{"compound": "adsorbate-free hexagonal-phase La2O3(0001)", "system": "ordered monolayer of the alcohol C10H5F17O (R-OH → RO* + H*, R = 1H,1H,2H,2H-perfluorodecyl, H* on a surface anion)", "method": "BEEF-vdW on rev-vdW-DF2 geometries", "remark": "not checked against measurements; a small difference, which magnifies errors; at one density or more, includes a rearrangement of the surface", "reaction energy per added molecule (on going from 2.49 to 2.99 per nm², negative if favourable) [eV]": -3.1, "reaction energy per added molecule (on going from 2.99 to 3.74 per nm², negative if favourable) [eV]": -2.1}
{"compound": "adsorbate-free Al(111) surface", "system": "ordered monolayer of the phosphonic acid C11H25O3P (R-PO(OH)2 → RPO3H* + ½ H2, R = undecyl)", "method": "r2SCAN+rVV10 on rev-vdW-DF2 geometries", "remark": "not checked against measurements; a thicker slab binds a little more weakly; a small difference, which magnifies errors", "reaction energy per added molecule (on going from 3.63 to 4.15 per nm², negative if favourable) [eV]": -3.4, "reaction energy per added molecule (on going from 4.15 to 4.84 per nm², negative if favourable) [eV]": -3.4}